CF4 on clean Ru(0001), intact molecule, surface coverage 0.99 nm^-2
functional: rev-vdW-DF2
remark: the same calculation in r2SCAN+rVV10 missed its lab check
adsorption energy, negative when adsorption is favourable: -0.15 eV

zb-GaN:Lu with Lu on 33.3% of cation sites, zero external stress, random alloy modelled by one Ga32Lu16N48 SQS
functional: GGA-PBEsol
remark: not checked against measurements
ΔE vs. wurtzite (B4): 56.9 meV per formula unit

Ti (P63/mmc), dissolved Si
functional: PBEsol on r2SCAN geometries
remark: the same calculation in r2SCAN missed its lab check on differences between solutes
equilibrium vacancy-mechanism diffusion activation energy Q, measured from its lowest-energy site: 3.29 eV

beta-Si3N4, N_Si center, charge -2, spin 1/2, about C1 symmetry, nucleus: N with 2 N at 1.42 to 1.43 Å, part of the defect and with the most spin
functional: HSE06 hybrid DFT
¹⁴N A-tensor eigenvalue of smallest magnitude: -0.77 MHz
intermediate-magnitude principal value of the ¹⁴N hyperfine tensor: 0.91 MHz
largest-magnitude principal component of the nitrogen-14 hyperfine interaction: 119 MHz
core spin-polarisation contribution to the ¹⁴N Fermi contact term: -38.9 MHz

amorphous InGaZnO4 (cooled at 270 K/ps), Ga atom (bonded to 4 O; 3.25 Å from the defect) at an O vacancy (charge +2; the missing O was bonded to 2 In and 1 Zn; nearest metals Zn at 2.0 Å, In at 2.0 Å, In at 2.6 Å, Ga at 3.1 Å and Ga at 3.2 Å)
functional: LAK on r2SCAN geometries
remark: such values missed their lab check; a learned potential made the glass
nuclear quadrupole coupling constant C_Q of ⁷¹Ga: 21.4 MHz

freestanding (101)-oriented tetragonal HfO2 (P42/nmc) thin film with a thickness of 6 cation layers, indexed with a = 3.6 Å, b = 3.6 Å, c = 5.2 Å, no adsorbates, Sc-doped in the first cation layer, 2 Sc on Hf sites and 1 O vacancy per 45 Å² cell
functional: PBEsol on r2SCAN+rVV10 geometries
remark: the same calculation in r2SCAN+rVV10 missed its lab check; includes the doped film's leaving its phase; includes the doped film's leaving its phase with the dopants in the middle
segregation energy from the film's middle (negative if favorable): -0.345 eV per Sc

cyclic surface species [C(CCH3)CCHCHCH] on the Si termination of CoSi2(111)
functional: optB88-vdW//rev-vdW-DF2
remark: the same calculation in rev-vdW-DF2 missed its lab check
E_f (vs. CH4(g), H2(g)): 7.65 eV

amorphous HfO2 with 6.7 OH per nm², F atom (in ClF, which has no bond to the surface; bonded to Cl; accepting an H bond from O) of reacted ClF3 (split into ClF (with no bond to the surface) and 2 × F (on Hf)), coverage 0.84 per nm²
functional: r2SCAN ΔSCF on r2SCAN+rVV10 geometries
remark: not checked against measurements; one small patch, and a learned potential made the glass; other products may be lower
initial-state part of the F 1s shift (relative to F bonded to Cl in gaseous ClF3, the mean over its unlike such atoms): -1.82 eV

HfSiO4 (I41/amd), vacancy of Si, charge -3, spin 1/2, about Cs symmetry
functional: HSE06 hybrid DFT
remark: this charge is never the stable one
spin population summed over all Hf atoms: -0.01 electrons
spin population summed over all O atoms: 1.00 electrons
spin population summed over all Si atoms: 0.01 electrons

bare TiN(100), C atom (in C4F5; bonded to C and 2 F; one of 2 alike) of reacted hexafluorobutadiene (split into C4F5 (on Ti) and F (on Ti)), coverage 0.86 per nm²
functional: RPBE ΔSCF on r2SCAN+rVV10 geometries
remark: its lab check passed, but had no case like this; other products may be lower
C 1s core-level binding energy relative to EF (calibrated against one experimental peak): 288.13 eV

N-decorated O vacancy near the interface of amorphous Al2O3 on amorphous InGaZnO4, 0.4 Å into the a-Al2O3 from interface 2
functional: r2SCAN meta-GGA
remark: one site in one model; shallow levels aren't counted; includes a wider rearrangement of the stack
stable charge state at the VBM of amorphous InGaZnO4: 4 e
equilibrium defect charge in the n-type limit, EF = EC of amorphous InGaZnO4: -1 e

orthorhombic Hf0.5Zr0.5O2(100)/amorphous SiO2 stack, O atom (bonded to 1 Si at 1.69 Å, 1 Zr at 2.20 Å and 1 Hf at 2.48 Å; 2.0 Å from the defect's centre; 0.1 Å into the amorphous SiO2 from the interface) at an O vacancy (charge +2; 1.8 Å into the orthorhombic Hf0.5Zr0.5O2 from the interface) in a stack
functional: HSE06 ΔSCF
remark: atoms' shifts narrowly missed their lab check; one small model of the interface; the alloy is an ordered stand-in; includes this model's interface dipole
core-level O 1s binding-energy shift (relative to the mean line inside the orthorhombic Hf0.5Zr0.5O2 without the defect): 0.99 eV

4H-SiC(0001), with one H on each top Si atom, after adsorbing 8.1 H per nm², 0.98 nm² surface cell
functional: r2SCAN+rVV10
remark: a rebuilt layer, which a real surface needn't reach; on the hexagonally stacked one of this polytype's two terraces
mean net atomic charge (Bader) of added H with 1 C neighbours: 0.02 e
mean H-C bond length for added H bonded to 1 C: 1.091 Å

reaction Hf(N(CH3)2)3N* → Hf(N(CH3)2)2N* + N(CH3)2* on Hf/N-terminated HfN(100)
functional: harmonic transition-state theory on RPBE//rev-vdW-DF2
remark: the program warned about an electronic state
log10 of the forward rate constant in s⁻¹ at 200 °C: 2.1
log10 of the forward rate constant in s⁻¹ at 300 °C: 4.0
log10 of the forward rate constant in s⁻¹ at 400 °C: 5.4
log10 of the reverse reaction rate per site in s⁻¹ at unit coverages and 300 °C: 6.3

CuAu-I Ga0.5Al0.5As, Si_i center, ordered alloy
functional: HSE06 hybrid DFT
remark: a lower state may be missing; this method missed its lab check
(2+/0) defect level above the top of the valence band: 0.93 eV
(2+/0) defect level below the bottom of the conduction band: 0.92 eV

BaCu2As2 (I4/mmm), r2SCAN structure
functional: LAK
average Fermi velocity: 5.72 ×10⁵ m/s

initially clean bixbyite Y2O3(111) after adsorption of 1.5 HF/nm², 1.94 nm² surface cell
functional: r2SCAN+rVV10
remark: from a provisional projection
average O-Y back-bond ICOHP before surface modification (bonds that stay intact, surface O that receives 1 added H): -4.43 eV
bond-averaged ICOHP for intact back bonds from surface O with 1 added H to neighboring Y, after modification: -2.54 eV

Ga2O3 in the amorphous phase, O atom (bonded to 3 Ga; 2.94 Å from the defect) at an O vacancy holding one H (charge +1; as H on metal; the missing O was bonded to 3 Ga; nearest metals Ga at 1.8 Å, Ga at 2.0 Å, Ga at 2.3 Å, Ga at 3.1 Å and Ga at 3.2 Å)
functional: HSE06 on r2SCAN geometries
remark: such values missed their lab check; a learned potential made the glass
nuclear quadrupole coupling constant C_Q of ¹⁷O: 4.91 MHz

wurtzite AlN co-doped with Zn (16.7% of cation sites) and Hf (16.7% of cation sites), unstressed single-domain crystal, disorder represented by a single Al32Zn8Hf8N48 quasirandom cell
functional: r2SCAN meta-GGA
remark: the same calculation in r2SCAN+rVV10 missed its lab check
piezoelectric tensor component d33: 11.7 pm/V
piezoelectric tensor component d31: -4.4 pm/V
piezoelectric tensor component d15: -2.9 pm/V
effective piezoelectric coefficient d33,f of a clamped film along c: 7.64 pm/V

fluorinated α-Al2O3 (0001) surface with an F coverage of 15.3 nm⁻², ligand transfer F* + AlCl(CH3)2 → Cl* + AlF(CH3)2, which hands Cl to a top Al atom (originally bonded to 3 O and 3 F; already with 1 Cl in place of as many F), 1.37 nm² surface cell
functional: rev-vdW-DF2//r2SCAN+rVV10
remark: not checked against measurements; a surface atom is also pulled from its site; the product has a lower form
E_rxn, isolated reactants to isolated products: 1.76 eV
product desorption energy: 1.36 eV

gaseous ZnCl2(py), name: dichloro(pyridine)zinc
functional: PBE0-D3(BJ)//ωB97X-D3(BJ)
remark: not checked against measurements; an electronic state is unsure
IE_v: 9.87 eV

gas-phase reaction GaCl2(StBu) → GaCl2(SH) + Me2C=CH2
functional: CCSD(T)//PBE0-D3(BJ)
remark: not checked against measurements
enthalpy of activation, ΔH‡, at T = 298 K for one step: 213.8 kJ mol⁻¹

V_O near the a-Al2O3/β-Ga2O3(-201) interface, interface 2, depth 2.6 Å into a-Al2O3, 3 aluminum neighbors
functional: HSE06 hybrid DFT
remark: one site in one model; one charge is only metastable; includes a wider rearrangement of the stack; not converged with the cell's size; a lower structure may be missing; this method missed its lab check
E(+2/+1) − EV(β-Ga2O3): 4.40 eV
transition level below conduction band of β-Ga2O3 (+2/+1): -0.21 eV
trap energy ET − EV for the +2/+1 transition, with respect to the a-Al2O3 valence band: 3.69 eV
depth of the (+2/+1) defect level below the conduction band edge of amorphous Al2O3: 1.75 eV

aqueous conversion of [Zn(CN)(H2O)5]⁺ (octahedral, singlet, ligand bound by 1 C) to [Zn(CN)(H2O)3]⁺ (tetrahedral, singlet, ligand bound by 1 C), balanced by liquid water; ligand, in any protonation state: cyanide
functional: r2SCAN-D4/SMD//B3LYP-D4 with no outer waters
remark: not checked against measurements
change in standard Gibbs free energy at 25 °C: 8.0 kJ mol⁻¹